Calculations on rhombohedral LaMgAu4In2 (space group R-3m) with r2SCAN yield a width of the hyperbolic frequency range of 0.00 eV and an absorptive part ε2 of the interband dielectric function averaged from 800 to 2500 nm of 47.